Calculated properties

- non-crystalline InGaZnO4, O atom (bonded to 1 Ga and 2 Zn; 2.68 Å from the defect) at an O vacancy holding two H (charge 0; as two H on metals; the missing O was bonded to 1 Ga and 2 Zn; nearest metals Zn at 1.5 Å, Zn at 2.7 Å, Zn at 2.8 Å, Zn at 3.5 Å and Ga at 3.5 Å): LAK on r2SCAN geometries (remark: such values missed their lab check; a learned potential made the glass; the structure isn't a minimum in HSE06; includes a lasting rearrangement of the glass) nuclear quadrupole coupling constant C_Q of ¹⁷O -3.79 MHz